DFT results

## tetragonal CoRh₈(001) slab (I4/mmm, no. 139), d_slab = 3.7 Å
SevenNet-0 (machine-learned potential) results
remark: not the ground state
surface energy γ: 1.64 J/m^2

## tetragonal AuCuCs₂Cl₂Br₄(100) slab (I4/mmm, no. 139), d_slab = 14.9 Å
optB86b-vdW+U results
remark: doubtful: it includes the strain energy of another functional's geometry
surface energy γ: 0.23 J/m^2

## BaIrAs2 (Cmcm), (001) surface, 6.8 Å film
HSEsol results
remark: doubtful: it includes the strain energy of another functional's geometry
surface energy γ: 0.88 J/m^2

## Sc3InN4 (I4/mmm), (100) surface, 4.5 Å film
PET-OMAD-S (machine-learned potential) results
surface energy γ: 1.11 J/m^2

## Sc3O (R-3c), (10-10) surface, 8.1 Å film
LDA results
remark: doubtful: it includes the strain energy of another functional's geometry
surface energy γ: 1.49 J/m^2

## orthorhombic RhTaP(001) slab (Pnma, no. 62), d_slab = 10.7 Å
HISS results
remark: doubtful: it includes the strain energy of another functional's geometry
surface energy γ: 2.52 J/m^2

## tetragonal CdSiSb₂(110) slab (I4̄2d, no. 122), d_slab = 6.7 Å
WC results
remark: doubtful: it includes the strain energy of another functional's geometry
surface energy γ: 0.54 J/m^2

## tetragonal AlRu₂Sc₃(101) slab (P4/mmm, no. 123), d_slab = 9.2 Å
r2SCAN+SOC results
surface energy γ: 2.11 J/m^2

## tetragonal AgYCa₂(110) slab (P4mm, no. 99), d_slab = 5.2 Å
MACE-MPA-0 (machine-learned potential) results
surface energy γ: 0.55 J/m^2

## trigonal AlGa₂InP₄(112̄0) slab (P3m1, no. 156), d_slab = 3.9 Å
PET-OMat-S+D3(BJ) (machine-learned potential) results
surface energy γ: 0.77 J/m^2

## tetragonal Ag₂NaAsO₄(100) slab (I4̄2m, no. 121), d_slab = 4.9 Å
r2SCAN results
surface energy γ: 0.63 J/m^2

## rhombohedral Y₂SiSe(101̄0) slab (R3̄m, no. 166), d_slab = 3.5 Å
HSE06 results
remark: doubtful: it includes the strain energy of another functional's geometry
surface energy γ: 1.33 J/m^2